Simulation summary

ZrNiGe (Pnma), (210) surface, no spin
functional: r2SCAN+rVV10
workfunction: 4.3 eV

BaIr3O6 (Cmcm), (001) surface
functional: DFT-r2SCAN
workfunction: 1.5 eV

Ir2Zn2Sb (Pcca), (021) slab
functional: DFT-r2SCAN
workfunction: 4.6 eV

MgCu3 (R3m), (11-20) slab
functional: DFT-r2SCAN
workfunction: 4.1 eV

HfTi2N3 (C2/m), (100) surface
functional: DFT-r2SCAN
workfunction: 2.4 eV

IrPtCu2Be4 (I4/mmm), (100) surface
functional: DFT-r2SCAN
workfunction: 4.4 eV

Ti4N5 (P-1), (2-21) slab
functional: DFT-r2SCAN
workfunction: 3.7 eV

CaCoNiSi2 (I-4m2), (001) slab
functional: DFT-r2SCAN
workfunction: 2.5 eV

TiPt2Zn (P4/mmm), (101) slab
functional: DFT-r2SCAN
workfunction: 3.9 eV

MnTh2N3 (Immm), (110) surface
functional: r2SCAN+rVV10
workfunction: 2.9 eV

In4Te3Se (P2/c), (001) slab
functional: r2SCAN+rVV10
workfunction: 4.1 eV

Hf2GaAl (P4/mmm), (311) slab
functional: DFT-r2SCAN
workfunction: 3.8 eV

NiRuP6 (C2/m), (100) surface, no spin
functional: DFT-r2SCAN
workfunction: 5.2 eV

CoSn2 (I4/mcm), (101) surface
functional: DFT-r2SCAN
workfunction: 4.3 eV

telluropalladinite (Pd9Te4), (001) slab
functional: RPBE
workfunction: 4.5 eV

Na4Hf3Be8 (R-3m), (0001) surface
functional: r2SCAN+rVV10
workfunction: 2.6 eV

Y3Ni8Ge8 (C2/m), (001) slab, no spin
functional: DFT-r2SCAN
workfunction: 4.7 eV

Ni3GeN (Cmcm), (130) slab, no spin
functional: DFT-PBEsol
workfunction: 4.7 eV

BaPd2Sn (Pnma), (010) surface
functional: DFT-r2SCAN
workfunction: 3.3 eV

Pd7Bi8 (P-3m1), (10-10) surface
functional: r2SCAN+rVV10
workfunction: 4.3 eV

lonsdaleite germanium, (20-21) slab
functional: DFT-r2SCAN
workfunction: 4.6 eV
experiment: Ge (diamond, Fd-3m): work function = 5 eV

CaNi4B (P6/mmm), (11-22) slab, no spin
functional: DFT-r2SCAN
workfunction: 3.7 eV

CoAl6 (Cmcm), (112) surface, no spin
functional: DFT-r2SCAN
workfunction: 4.1 eV

YPd2Si (Pnma), (111) slab
functional: DFT-PBEsol
workfunction: 3.8 eV